Calculated properties

At the DFT (r2SCAN) level, LiBaAsP6 in P21/m shows an average volume per atom of 24.5 Å³ per atom.